DFT results

Within PET-OMAD-S (machine-learned potential), In5BAs4Sb2 in P3m1 is found to have a bulk elastic modulus of 52 GPa.

Within DFT-r2SCAN, Al7AsSb6 in I-4m2 is found to have a bulk elastic modulus of 58 GPa.

Pb2FeH6 in Fm-3m was studied in PBEsol+DMFT, where its maximum PM-phase persistent d-shell moment equals 0.010 Bohr magnetons and its maximum equal-time d-shell moment equals 1.452 Bohr magnetons.

Within DFT-r2SCAN, monoclinic O3W in P2_1/c, No. 14 (remark: doubtful) is found to have a directionally averaged hole effective mass (harmonic mean) of 1.758 mₑ.

Within DFT (LDA), rhombohedral MoS3SeTi in R3m, No. 160 is found to have a V/N of 17.8 Å³/atom.

Within DFT-PBEsol, Ti5Al3C in P63/mcm (on the lattice of Zr5Al3C) is found to have a calculated band gap of 0.00 eV.

ZrCoGa5 in P4/mmm (on the lattice of LuCoGa5) was studied in PBEsol+SOC, where its density of states N(E) averaged over approximately EF ± 0.2 eV equals 0.395 states/eV per atom.

Within MS-PBEl, TaNbCN in C2 is found to have a density of states N(E) averaged over approximately EF ± 0.4 eV of 0.298 states/eV per atom.

Within DFT-r2SCAN, tetragonal NO2PbTa in P4/mmm, No. 123 is found to have a bulk elastic modulus of 217 GPa.

Within PBEsol+D3, tetragonal Cd3S3Te2Zn2 in I-4m2, No. 119 is found to have a me* of 0.10 mₑ.

monoclinic Br4C in C2/c, No. 15 (under 2 GPa) was studied in r2SCAN+D3(BJ), where its me* equals 1.96 mₑ.

alpha-O7Si2Y2 in P-1, No. 2 (uniaxial strain ∥ [001]: +1%) was studied in DFT-PBEsol (remark: without LO-TO splitting), where its highest Γ-point phonon frequency equals 1013 cm⁻¹.

Within r2SCAN+D3(BJ), Al2Br3I3 in P-6 (at 3 GPa) is found to have a V/N of 31.7 Å³/atom.

cubic intermetallic WPd3 in Pm-3n, No. 223 (fixed WNi3 cell) was studied in DFT-r2SCAN, where its VRH shear modulus G equals 140.3 GPa, its VRH Young's modulus equals 395.0 GPa, its C11 equals 1269 GPa, its C12 equals 436.7 GPa, its C44 equals 53.43 GPa and its polycrystalline Poisson's ratio ν (Hill average) equals 0.408.

Within DFT-PBEsol, orthorhombic Sc2Ni2Ge3 (scandium nickel germanide) in Cmcm, No. 63 (biaxial ε∥ = -0.5%, (001) plane) is found to have a calculated band gap of 0.00 eV.

Within GLLB-SC, monoclinic Ba2S2Se2Sn in P2_1/m, No. 11 is found to have a calculated direct band gap of 3.301 eV.

tetragonal GeO8SiSn2 in I-4m2, No. 119 was studied in DFT-PBEsol, where its V/N equals 11.1 Å³/atom.

rhombohedral TiInF6 (titanium indium fluoride) in R-3, No. 148 was studied in DFT-PBEsol, where its density of states N(E) averaged over approximately EF ± 0.2 eV equals 0.692 states/eV per atom, its spin polarization near the Fermi level equals 97.24 %, its VRH shear modulus G equals 22.07 GPa, its VRH Young's modulus equals 48.45 GPa, its C11 equals 43.28 GPa and its C12 equals -10.67 GPa.

Within DFT-HSE06, orthorhombic intermetallic Pt2NiCu9 in Cmmm, No. 65 (remark: doubtful: it includes the strain energy of another functional's geometry) is found to have an E_f of -0.09 eV atom⁻¹.

rhombohedral intermetallic Y2IrPd3 in R-3m, No. 166 was studied in PBEsol+DMFT, where its calculated band gap equals 0.00 eV.

Within DFT-HSE06, tetragonal GePtSiTi2 in I4/m, No. 87 is found to have a V/N of 15.0 Å³/atom.

tetragonal intermetallic Fe7Sn in I4/mmm, No. 139 was studied in DFT-PBEsol, where its net magnetization equals 1.97 μB per atom.

tetragonal intermetallic PdCoSn in P4/nmm, No. 129 was studied in DFT-PBEsol, where its density of states N(E) averaged over approximately EF ± 0.2 eV equals 1.192 states/eV per atom, its spin polarization near the Fermi level equals -71.41 % and its largest local spin magnetic moment μ_spin equals 0.907 Bohr magnetons.

Within DFT-r2SCAN, tetragonal MgHg2ZnTe4 (magnesium mercury zinc telluride) in P-4m2, No. 115 is found to have a V/N of 33.2 Å³/atom.

tetragonal La2Ni4CuSi3 (lanthanum nickel copper silicide) in P-4m2, No. 115 was studied in MS1, where its E_f equals -0.55 eV atom⁻¹.

K2Li2SrP2 in R-3m was studied in DFT-PBEsol, where its V/N equals 29.3 Å³/atom.

Within DFT-r2SCAN, rhombohedral Cd3Hg5Se4Te4 in R3m, No. 160 is found to have a ρ of 6.943 g cm⁻³, a mean nearest-neighbor separation of 2.723 angstrom, a lattice parameter a of 4.512 angstrom, a unit cell dimension c of 88.19 angstrom and an average Hg-site bond length (4 nearest neighbors) of 2.764 angstrom.

tetragonal CGeSi in I-4m2, No. 119 (under biaxial strain of +3% in the (001) plane, other dimensions fixed) was studied in OFR2, where its density of states N(E) averaged over approximately EF ± 0.2 eV equals 0.059 states/eV per atom.

Within DFT (LDA), tetragonal AgMn2SbTe4 in I-42m, No. 121 (fixed AgCu2SbTe4 cell) is found to have a density of states N(E) averaged over approximately EF ± 0.2 eV of 0.736 states/eV per atom, a spin polarization near the Fermi level of -39.32 % and a largest local spin magnetic moment μ_spin of 4.145 Bohr magnetons.

trigonal RbNaMoF6 (rubidium sodium molybdenum fluoride) in P312, No. 149 was studied in WC, where its largest local spin magnetic moment μ_spin equals 1.643 Bohr magnetons.

Within DFT-PBEsol, hexagonal ordered Ba0.5Sr0.5O in P-6m2, No. 187 (uniaxial strain ∥ [11-20]: -1%) is found to have a softest optical mode frequency at q = 0 (negative if unstable) of 98.60 cm⁻¹, an average ε∞ of 4.378 and a mean long-wavelength refractive index of 2.092.

tetragonal V2PdSi2 (vanadium palladium silicide) in P4/mbm, No. 127 was studied in BEEF-vdW, where its density of states N(E) averaged over approximately EF ± 0.2 eV equals 0.884 states/eV per atom.